Calculated properties

PBEsol gives neutral antisite S on the Se sublattice (site 2 of 2) in Hg<sub>6</sub>SSe<sub>2</sub>Te<sub>3</sub> [P3m1] (36 atoms per supercell, pure elements as reference) a formation energy of 0.14 eV.

TPSS predicts that a neutral missing As atom in Al<sub>5</sub>P<sub>3</sub>As<sub>2</sub> [I-4m2] (50 atoms per supercell, pure elements as reference) (remark: doubtful: it includes the strain energy of another functional's geometry) has a formation energy of 3.73 eV.

PBE predicts that a neutral missing Lu atom in RbLuSe<sub>2</sub> [R-3m] (28 atoms per supercell, pure elements as reference) has a formation energy of 8.06 eV.

PBE predicts that a neutral Ge vacancy in Mg2GeSiO6 [R3] (40-atom cell, from the pure elements) has a formation energy of 9.96 eV.

PBE+D3(BJ) predicts that a neutral missing In atom (site 2 of 2) in In<sub>2</sub>Ga<sub>2</sub>SSe<sub>3</sub> [P3m1] (32 atoms per supercell, pure elements as reference) (remark: doubtful) has a formation energy of 2.52 eV.

SevenNet-l3i5 (machine-learned potential) predicts that a neutral missing P atom in Al<sub>2</sub>PSb [P-4m2] (32 atoms per supercell, pure elements as reference) has a formation energy of 3.41 eV.

PBE gives neutral interstitial N in Ti<sub>2</sub>HfCN<sub>2</sub> [P-3m1] (24 atoms per supercell, pure elements as reference) (remark: doubtful: it includes the strain energy of another functional's geometry) a formation energy of 3.21 eV.

r2SCAN predicts that a neutral missing In atom in Cu<sub>2</sub>InGaO<sub>4</sub> [Pmma] (32 atoms per supercell, pure elements as reference) has a formation energy of 6.10 eV.

PET-OMAD-S (machine-learned potential) predicts that a neutral Si vacancy (site 3 of 3) in W3MoSi8 [Immm] (36-atom cell, from the pure elements) has a formation energy of 2.16 eV.

PET-OMat-S+D3(BJ) (machine-learned potential) predicts that a neutral Bi vacancy (site 2 of 2) in BiSbTe3 [Pmc21] (40-atom cell, from the pure elements) has a formation energy of 1.67 eV.

r2SCAN gives a neutral N vacancy (site 2 of 2) in BN [P-6m2] (36-atom cell, B-rich) (remark: doubtful: it includes the strain energy of another functional's geometry) a formation energy of 5.65 eV.

PBEsol gives a neutral interstitial H atom in fluorite-type AuGa<sub>2</sub> (supercell size: 24 atoms, chemical potential limit: Ga-rich) a formation energy of 0.86 eV.